compound & case & theory & remark & shortest W-Si distance (adsorbate W, surface Si) [Å] & shortest W-W bond length at the adsorbate/surface interface [Å] & shortest O-Si distance (adsorbate O, surface Si) [Å] & longest tungsten-oxygen bond length in the adsorbate [Å] \\
\hline
WO2 adsorbed on Si-terminated tetragonal WSi2(112) precovered with 12.1 O per nm² & 1.24 nm² cell & rev-vdW-DF2 & the surface itself rearranges; the layer rearranges into a higher form than its reference, and a lower one may exist; an adsorbed state may be short-lived; may include a further rebuilding of the surface & 2.49 & 3.12 & 1.72 & 1.85 \\